DFT results

clean Si(001)-(2×1) apart from the reaction site, reaction SiHCl2* → SiHCl* + Cl* (decomposition of an adsorbed fragment; the group's Cl moves to a surface Si atom that is three or more bonds from its site, and its Si atom bonds to a surface Si atom that is two bonds from its site) at the two atoms of one dimer (Si-SiHCl2 and Si-H), 2.36 nm² slab cell; rev-vdW-DF2//r2SCAN+rVV10 (remark: not checked against measurements); reaction energy (to the product, at the best site found): -0.79 eV
the reaction Ru(Me-amd)(CO)2* → Ru(Me-amd)(CO)* + CO* on Ru/Si-terminated CsCl-type RuSi(110), Me-amd: N,N'-dimethylacetamidinate; rev-vdW-DF2 (remark: this method puts whole depositions too far uphill); reaction energy (each species adsorbed separately): -0.07 eV